Relaxed structures from a DFT study of interstitial Zn at the As core of the Frank partial of vacancy type in GaAs (F-43m)

They can include metastable forms and reference structures, such as a clean host or a free molecule. Learned potentials proposed many of the starting structures, and made any amorphous part.

The defect in the dipole's cell (As308Ga308Zn, charge -1, net moment 1 μB), relaxed in r2SCAN:
617
Lattice="21.3215 -21.2769 -1.8854 20.0624 21.2769 1.9412 0 0 16.0337" pbc="T T T"
As 23.995 -11.887 0.048
Ga 26.317 -11.051 0.029
As 30.837 -11.077 0.027
As 26.304 -8.588 0.034
Ga 28.539 -7.592 0.013
As 33.071 -7.392 0.044
Ga 7.863 -6.674 0.041
As 28.506 -5.186 0.026
Ga 24.01 -4.549 0.044
As 7.895 -4.216 0.028
Ga 30.55 -3.864 0.039
Ga 10.267 -3.682 -0.044
Ga 3.343 -2.989 0.022
As 24.099 -2.114 0.044
Ga 29.533 -1.687 0.036
Ga 26.358 -1.22 0.025
As 3.465 -0.505 0.023
As 37.709 -0.348 0.05
As 19.117 -18.344 0.088
Ga 21.51 -17.588 0.088
As 21.609 -15.124 0.069
Ga 23.976 -14.356 0.057
Ga 16.96 -14.107 0.076
As 17.014 -11.644 0.07
Ga 19.361 -10.957 0.064
Ga 12.44 -10.43 0.071
As 19.388 -8.506 0.063
As 12.457 -7.984 0.078
Ga 21.71 -7.763 0.054
Ga 14.821 -7.41 0.056
Ga 35.282 -6.228 0.059
As 21.71 -5.316 0.055
As 14.85 -4.98 0.059
Ga 17.192 -4.346 0.063
As 35.28 -3.71 0.054
Ga 37.641 -2.841 0.057
As 17.256 -1.925 0.079
Ga 19.565 -1.181 0.064
Ga 12.648 -0.782 0.102
As 12.717 1.545 0.864
As 7.482 6.141 1.905
Ga 9.506 7.778 1.859
Ga 11.704 11.411 1.931
Ga 27.523 -14.327 2.006
As 27.505 -11.8 2.038
Ga 25.162 -7.773 2.042
Ga 11.318 -7.007 2.049
As 25.153 -5.319 2.045
As 11.328 -4.545 2.041
Ga 27.405 -4.373 2.032
As 4.471 -3.884 2.029
As 27.721 -1.943 2.035
As 7.05 -0.77 2.044
As 34.066 -0.294 2.042
Ga 4.76 0.266 2.01
Ga 31.873 0.998 2.03
As 22.98 1.173 2.046
Ga 25.286 1.952 2.033
As 4.978 2.768 1.994
Ga 7.426 3.499 1.992
As 32.16 3.476 2.021
Ga 34.547 4.029 2.024
As 25.293 4.357 2.023
As 18.508 4.525 2.032
Ga 27.641 4.919 2.02
Ga 20.803 5.297 2.02
As 34.663 6.512 2.013
As 27.727 7.349 2.005
As 14.112 7.706 1.953
As 20.844 7.735 1.997
Ga 30.107 7.85 2.006
Ga 23.158 8.468 1.998
Ga 16.355 8.604 1.984
As 30.131 10.302 1.997
As 23.185 10.907 1.983
As 16.318 11.048 1.957
Ga 25.526 11.581 1.988
Ga 18.621 11.869 1.97
As 25.557 14.022 1.976
As 18.638 14.325 1.957
Ga 20.976 15.093 1.966
As 21.034 17.551 1.954
As 22.696 -18.417 2.096
Ga 17.949 -17.493 2.092
As 25.159 -15.167 2.06
As 18.08 -15.015 2.079
Ga 20.446 -14.286 2.075
As 20.497 -11.821 2.067
As 13.556 -11.347 2.072
Ga 22.836 -11.057 2.054
Ga 15.908 -10.725 2.074
Ga 29.671 -10.543 2.061
As 22.852 -8.596 2.054
As 15.927 -8.275 2.077
As 29.75 -8.09 2.056
As 8.962 -7.596 2.052
Ga 18.273 -7.63 2.068
Ga 31.892 -6.74 2.056
As 18.292 -5.192 2.074
Ga 20.605 -4.461 2.061
Ga 13.729 -4.16 2.074
As 31.882 -4.236 2.05
Ga 6.854 -3.252 2.054
Ga 34.054 -2.914 2.053
As 20.68 -2.023 2.066
As 13.736 -1.767 2.078
Ga 22.987 -1.254 2.051
Ga 16.093 -1.098 2.064
Ga 38.956 0.454 2.051
As 16.254 1.303 2.082
Ga 18.519 2.095 2.059
Ga 13.921 5.311 2.156
As 11.494 4.945 2.594
As 12.705 1.553 3.351
As 10.861 7.046 3.738
Ga 12.94 8.358 3.945
As 12.909 10.778 3.94
As 15.156 14.276 3.95
As 17.504 17.605 3.95
As 19.97 20.873 3.947
Ga 26.298 -11.056 4.043
As 12.45 -7.949 4.049
Ga 3.352 -2.98 4.031
Ga 29.529 -1.682 4.023
Ga 26.356 -1.223 4.047
Ga 12.633 -0.787 4.049
As 3.489 -0.497 4.013
Ga 1.164 0.386 4.001
As 30.532 0.508 4.039
Ga 35.362 0.521 4.037
As 26.389 1.156 4.047
Ga 15.031 2.141 3.995
As 8.57 2.573 4.033
As 35.625 3.048 4.031
Ga 3.775 3.629 3.981
As 28.734 4.116 4.044
As 21.899 4.447 4.033
Ga 31.124 4.475 4.038
Ga 24.208 5.186 4.041
Ga 17.427 5.354 4.048
As 31.218 6.929 4.017
Ga 33.584 7.473 4.02
As 24.271 7.613 4.003
As 17.453 7.787 4
Ga 26.612 8.262 3.988
Ga 19.745 8.583 4.007
As 26.643 10.691 3.987
As 19.751 11.029 3.98
Ga 29.019 11.23 3.998
Ga 15.151 11.803 3.962
Ga 22.075 11.781 3.986
As 22.11 14.232 3.973
Ga 24.461 14.931 3.982
Ga 17.474 15.139 3.96
Ga 19.874 18.397 3.957
As 19.118 -18.346 4.099
Ga 21.51 -17.591 4.101
As 21.605 -15.127 4.082
Ga 23.969 -14.358 4.068
Ga 16.959 -14.112 4.081
As 23.981 -11.889 4.062
As 17.014 -11.648 4.074
Ga 19.362 -10.958 4.071
Ga 12.443 -10.399 4.062
As 26.291 -8.588 4.05
As 19.388 -8.506 4.07
Ga 21.711 -7.765 4.06
Ga 28.503 -7.547 4.052
Ga 14.812 -7.38 4.088
As 33.074 -7.434 4.054
Ga 7.864 -6.667 4.063
Ga 35.279 -6.247 4.065
As 21.711 -5.317 4.063
As 28.485 -5.154 4.053
As 14.828 -4.944 4.111
Ga 24.011 -4.552 4.052
Ga 17.175 -4.328 4.076
As 7.902 -4.211 4.064
Ga 30.545 -3.858 4.054
As 35.279 -3.722 4.053
Ga 10.262 -3.635 4.1
Ga 37.639 -2.846 4.064
As 24.097 -2.116 4.056
As 17.227 -1.906 4.074
Ga 19.542 -1.172 4.06
As 37.709 -0.35 4.052
Ga 8.289 0.048 4.051
As 19.547 1.26 4.092
Ga 21.847 2.014 4.05
As 15.162 4.531 4.074
Ga 11.004 3.207 4.224
As 10.328 -1.256 4.607
Ga 28.606 1.828 4.801
Ga 9.562 7.386 5.832
As 7.379 6.14 5.905
As 9.598 9.932 5.855
Ga 11.689 11.35 5.942
As 27.507 -11.809 6.042
Ga 29.72 -10.637 5.978
As 29.772 -8.159 6.018
As 4.487 -3.859 6.037
As 34.125 -0.328 6.048
Ga 4.719 0.303 6.022
Ga 31.932 0.877 6.039
Ga 25.211 1.915 6.041
As 4.968 2.799 5.99
As 32.157 3.412 6.029
Ga 7.392 3.578 6.005
Ga 34.533 4.02 6.033
As 25.332 4.341 6.029
Ga 27.665 5.057 6.026
Ga 20.803 5.287 6.044
As 34.662 6.505 6.025
As 14.017 7.539 5.958
As 27.714 7.451 6.013
As 20.864 7.728 6.005
Ga 30.112 7.874 6.015
Ga 16.267 8.525 5.995
Ga 23.173 8.473 6.008
As 30.139 10.323 6.006
As 23.191 10.911 5.992
As 16.292 10.989 5.97
Ga 25.536 11.569 5.998
Ga 18.599 11.844 5.981
As 25.564 14.016 5.988
As 18.629 14.306 5.967
Ga 20.971 15.088 5.974
As 21.039 17.549 5.963
As 22.703 -18.416 6.109
Ga 17.946 -17.492 6.099
As 25.159 -15.162 6.075
As 18.078 -15.014 6.088
Ga 20.443 -14.284 6.085
Ga 27.518 -14.323 6.05
As 20.494 -11.82 6.077
As 13.548 -11.327 6.075
Ga 22.832 -11.055 6.069
Ga 15.908 -10.736 6.079
As 22.848 -8.594 6.066
As 15.929 -8.293 6.077
Ga 25.156 -7.772 6.057
As 8.984 -7.592 6.062
Ga 18.271 -7.631 6.074
Ga 11.361 -7.059 6.072
Ga 31.889 -6.756 6.05
As 25.15 -5.316 6.058
As 18.285 -5.194 6.076
As 11.371 -4.632 6.073
Ga 20.598 -4.465 6.066
Ga 27.395 -4.353 6.056
As 31.885 -4.245 6.054
Ga 13.7 -3.974 6.092
Ga 6.862 -3.164 6.057
Ga 34.07 -2.937 6.058
As 20.651 -2.029 6.068
As 27.733 -1.928 6.052
As 13.774 -1.52 6.126
Ga 22.962 -1.263 6.057
Ga 16.135 -1.037 6.081
As 6.994 -0.639 6.066
Ga 38.96 0.452 6.059
As 22.934 1.165 6.051
As 16.023 1.373 6.116
Ga 18.36 2.109 6.075
As 18.502 4.534 6.07
Ga 13.897 5.082 6.073
As 12.12 3.42 6.364
Ga 28.606 1.829 7.274
As 10.375 -1.196 7.523
As 10.724 6.875 7.854
Ga 12.841 8.22 7.946
As 12.882 10.683 7.942
Ga 28.533 -7.589 8.03
As 28.502 -5.183 8.042
As 7.919 -4.189 8.045
Ga 10.274 -3.587 8.031
Ga 3.361 -2.968 8.039
Ga 26.349 -1.215 8.043
As 3.504 -0.484 8.043
Ga 8.369 0.162 8.028
Ga 1.171 0.387 8.024
As 30.531 0.507 8.038
As 26.389 1.163 8.036
As 19.55 1.258 8.048
As 8.596 2.801 8.033
As 35.625 3.046 8.037
Ga 3.786 3.635 7.995
As 28.733 4.122 8.013
As 21.912 4.446 8.047
Ga 31.124 4.476 8.017
Ga 24.217 5.187 8.019
As 31.219 6.93 8.016
Ga 33.581 7.487 8.022
As 24.275 7.615 8.016
As 17.462 7.786 7.993
Ga 26.615 8.265 8.035
Ga 19.753 8.585 7.998
As 26.647 10.695 8.013
As 19.758 11.032 7.985
Ga 29.021 11.236 8.011
Ga 15.117 11.767 7.963
Ga 22.082 11.79 7.992
As 22.119 14.243 7.98
As 15.145 14.253 7.956
Ga 24.471 14.951 7.985
Ga 17.466 15.129 7.966
As 17.503 17.6 7.957
Ga 19.877 18.396 7.964
As 19.987 20.874 7.955
As 19.115 -18.345 8.104
Ga 21.507 -17.587 8.106
As 21.607 -15.124 8.09
Ga 23.973 -14.353 8.085
Ga 16.961 -14.108 8.092
As 23.989 -11.887 8.07
As 17.015 -11.644 8.085
Ga 26.311 -11.057 8.058
Ga 19.361 -10.955 8.081
Ga 12.438 -10.409 8.086
As 26.301 -8.591 8.055
As 19.385 -8.504 8.078
As 12.449 -7.957 8.092
Ga 21.707 -7.762 8.071
Ga 14.811 -7.383 8.068
As 33.071 -7.437 8.054
Ga 7.872 -6.651 8.055
Ga 35.275 -6.251 8.071
As 21.706 -5.315 8.07
As 14.83 -4.948 8.059
Ga 24.005 -4.549 8.06
Ga 17.176 -4.323 8.078
Ga 30.547 -3.861 8.055
As 35.278 -3.726 8.068
Ga 37.637 -2.849 8.072
As 24.092 -2.113 8.058
As 17.221 -1.902 8.093
Ga 29.53 -1.684 8.052
Ga 19.537 -1.174 8.079
As 37.706 -0.353 8.063
Ga 35.36 0.519 8.06
Ga 21.849 2.013 8.054
Ga 10.721 4.344 8.13
As 15.117 4.53 8.115
Ga 17.388 5.356 8.081
Ga 12.639 -0.604 8.184
Ga 14.938 2.126 8.232
As 12.599 1.749 8.927
Ga 9.496 7.574 9.815
As 9.542 10.042 9.902
Ga 11.691 11.349 9.936
Ga 29.7 -10.587 10.035
As 29.762 -8.124 10.045
Ga 27.402 -4.369 10.045
As 4.496 -3.858 10.046
Ga 6.884 -3.196 10.039
As 27.718 -1.939 10.047
As 7.117 -0.685 10.043
Ga 4.789 0.291 10.044
Ga 31.873 0.997 10.046
As 4.974 2.796 10.018
As 32.16 3.476 10.037
Ga 7.385 3.586 10.014
Ga 34.547 4.029 10.038
As 25.293 4.359 10.044
Ga 27.642 4.921 10.038
As 7.387 6.171 9.958
As 34.664 6.512 10.027
As 27.73 7.351 10.023
As 14.1 7.665 9.951
As 20.853 7.739 10.014
Ga 30.11 7.852 10.023
Ga 23.165 8.475 10.016
Ga 16.343 8.59 9.985
As 30.135 10.304 10.012
As 23.193 10.916 10
As 16.314 11.033 9.972
Ga 25.533 11.594 10.004
Ga 18.618 11.866 9.984
As 25.569 14.038 9.993
As 18.641 14.322 9.973
Ga 20.982 15.099 9.981
As 21.048 17.558 9.972
As 22.689 -18.416 10.114
Ga 17.947 -17.493 10.108
As 25.16 -15.164 10.093
As 18.08 -15.016 10.096
Ga 20.446 -14.285 10.095
Ga 27.522 -14.322 10.083
As 20.496 -11.821 10.084
As 27.508 -11.804 10.067
As 13.557 -11.346 10.08
Ga 22.835 -11.056 10.077
Ga 15.908 -10.722 10.085
As 22.851 -8.595 10.071
As 15.927 -8.271 10.081
Ga 25.16 -7.773 10.06
As 8.97 -7.596 10.059
Ga 18.272 -7.626 10.081
Ga 11.322 -6.995 10.081
Ga 31.892 -6.754 10.056
As 25.151 -5.319 10.06
As 18.288 -5.187 10.081
As 11.332 -4.528 10.087
Ga 20.602 -4.458 10.075
As 31.884 -4.247 10.057
Ga 13.73 -4.126 10.082
Ga 34.054 -2.919 10.063
As 20.674 -2.02 10.074
As 13.727 -1.729 10.109
Ga 22.981 -1.252 10.064
Ga 16.087 -1.08 10.109
As 34.064 -0.297 10.055
Ga 38.953 0.453 10.06
As 22.978 1.176 10.06
As 16.25 1.318 10.105
Ga 25.284 1.955 10.05
Ga 18.514 2.096 10.079
As 18.519 4.527 10.073
Ga 13.976 5.266 10.128
Ga 20.811 5.301 10.05
As 11.565 4.73 10.502
As 12.755 1.474 11.446
As 10.87 6.891 11.686
Ga 12.913 8.297 11.938
As 12.899 10.733 11.947
Ga 28.513 -7.559 12.042
Ga 3.342 -2.983 12.038
Ga 29.531 -1.685 12.033
As 3.46 -0.499 12.008
Ga 1.143 0.389 12.008
Ga 35.36 0.52 12.05
Ga 15.043 2.131 12.038
As 8.563 2.545 12.021
As 35.624 3.048 12.046
Ga 3.768 3.632 12.009
As 31.219 6.928 12.033
Ga 33.585 7.473 12.032
As 24.273 7.615 12.021
As 17.444 7.785 12.009
Ga 26.614 8.264 12.005
Ga 19.74 8.582 12.016
As 26.646 10.694 12.002
As 19.753 11.031 11.994
Ga 29.023 11.229 12.011
Ga 15.137 11.784 11.973
Ga 22.078 11.788 12
As 22.12 14.243 11.989
As 15.151 14.262 11.962
Ga 24.475 14.95 11.997
Ga 17.47 15.133 11.973
As 17.502 17.601 11.963
Ga 19.872 18.395 11.969
As 19.965 20.872 11.953
As 19.115 -18.344 12.116
Ga 21.507 -17.59 12.12
As 21.608 -15.126 12.103
Ga 23.975 -14.358 12.098
Ga 16.958 -14.112 12.097
As 23.986 -11.889 12.083
As 17.014 -11.648 12.087
Ga 26.304 -11.053 12.066
Ga 19.361 -10.958 12.087
Ga 12.447 -10.416 12.074
As 26.295 -8.587 12.066
As 19.388 -8.507 12.082
As 12.46 -7.971 12.059
Ga 21.711 -7.764 12.076
Ga 14.821 -7.39 12.097
As 33.076 -7.427 12.058
Ga 7.865 -6.682 12.062
Ga 35.28 -6.241 12.073
As 21.711 -5.317 12.075
As 28.491 -5.163 12.055
As 14.844 -4.956 12.103
Ga 24.011 -4.55 12.066
Ga 17.188 -4.335 12.093
As 7.902 -4.223 12.053
Ga 30.548 -3.862 12.058
As 35.279 -3.718 12.065
Ga 37.639 -2.843 12.077
As 24.098 -2.115 12.068
As 17.247 -1.914 12.092
Ga 19.558 -1.173 12.079
Ga 26.358 -1.224 12.062
Ga 12.678 -0.827 12.15
As 37.707 -0.349 12.064
Ga 8.23 0.045 12.143
As 30.533 0.506 12.055
As 26.39 1.155 12.063
As 19.557 1.259 12.105
Ga 21.855 2.015 12.068
As 28.736 4.114 12.06
As 21.901 4.448 12.061
As 15.117 4.525 12.124
Ga 31.126 4.475 12.054
Ga 24.21 5.188 12.064
Ga 17.394 5.35 12.073
Ga 10.269 -3.691 12.176
Ga 11.033 3.052 12.219
As 10.331 -1.281 12.824
Ga 28.608 1.826 12.817
Ga 9.627 7.344 13.827
As 9.614 9.927 13.842
As 7.432 6.085 13.946
Ga 11.686 11.358 13.94
Ga 29.729 -10.624 13.961
As 29.772 -8.146 14.021
As 4.438 -3.904 14.049
Ga 6.807 -3.273 14.043
As 6.852 -0.779 14.012
Ga 4.64 0.291 14.028
As 4.968 2.776 14.003
As 32.158 3.411 14.046
Ga 7.416 3.503 14.013
Ga 34.533 4.019 14.049
As 25.336 4.339 14.047
Ga 27.668 5.055 14.042
As 34.661 6.503 14.039
As 27.714 7.449 14.029
As 14.029 7.577 13.976
As 20.854 7.728 14.02
Ga 30.112 7.871 14.031
Ga 16.272 8.547 14.001
Ga 23.166 8.47 14.022
As 30.14 10.319 14.021
As 23.187 10.908 14.007
As 16.295 11.007 13.985
Ga 25.533 11.564 14.011
Ga 18.601 11.849 13.993
As 25.562 14.012 14.003
As 18.63 14.31 13.982
Ga 20.97 15.088 13.987
As 21.033 17.548 13.976
As 22.704 -18.417 14.124
Ga 17.945 -17.491 14.117
As 25.186 -15.17 14.095
As 18.076 -15.012 14.105
Ga 20.441 -14.284 14.102
Ga 27.563 -14.341 14.065
As 20.494 -11.819 14.093
As 27.524 -11.818 14.056
As 13.55 -11.337 14.091
Ga 22.832 -11.053 14.085
Ga 15.909 -10.743 14.094
As 22.85 -8.592 14.082
As 15.935 -8.3 14.09
Ga 25.159 -7.767 14.07
As 8.974 -7.605 14.074
Ga 18.276 -7.64 14.09
Ga 11.362 -7.13 14.085
Ga 31.891 -6.749 14.056
As 25.152 -5.314 14.072
As 18.296 -5.205 14.091
As 11.407 -4.709 14.087
Ga 20.607 -4.469 14.083
Ga 27.404 -4.364 14.065
As 31.884 -4.239 14.065
Ga 13.741 -4.054 14.109
Ga 34.071 -2.934 14.072
As 20.667 -2.034 14.084
As 27.738 -1.937 14.063
As 13.842 -1.61 14.148
Ga 22.975 -1.264 14.073
Ga 16.189 -1.052 14.111
As 34.128 -0.326 14.065
Ga 38.953 0.453 14.073
Ga 31.933 0.876 14.056
As 22.939 1.163 14.068
As 16.06 1.357 14.131
Ga 25.216 1.913 14.058
Ga 18.392 2.108 14.094
As 18.477 4.535 14.095
Ga 13.824 5.125 14.104
Ga 20.786 5.288 14.064
As 11.504 4.361 14.174
Ga 28.608 1.828 15.29
As 10.309 -1.261 15.371
Zn 10.92 2.659 15.765
As 10.803 7.25 15.925
Ga 8.109 -0.023 15.97
Ga 1.149 0.387 16.04
As 8.484 2.438 16.007
Ga 3.794 3.623 16.012
As 28.734 4.12 16.03
Ga 31.125 4.475 16.035
Ga 24.216 5.186 16.033
As 31.218 6.929 16.034
Ga 33.582 7.48 16.038
As 24.269 7.612 16.031
As 17.439 7.781 16.009
Ga 26.61 8.259 16.05
Ga 12.95 8.39 15.971
Ga 19.736 8.572 16.015
As 26.64 10.687 16.028
As 12.916 10.807 15.96
As 19.744 11.02 16.001
Ga 29.015 11.223 16.025
Ga 15.151 11.83 15.981
Ga 22.067 11.771 16.008
As 22.098 14.221 15.996
As 15.159 14.298 15.973
Ga 24.447 14.914 16.001
Ga 17.478 15.15 15.982
As 17.506 17.615 15.972
Ga 19.877 18.403 15.979
As 19.976 20.878 15.967
As 30.532 0.506 16.055
Ga 35.361 0.52 16.079
As 26.393 1.158 16.053
As 19.563 1.252 16.069
Ga 21.859 2.011 16.073
As 35.624 3.047 16.055
As 21.911 4.444 16.057
As 15.018 4.542 16.145
Ga 17.325 5.349 16.093
Ga 15.02 2.145 16.221
Ga 9.98 5.013 16.472
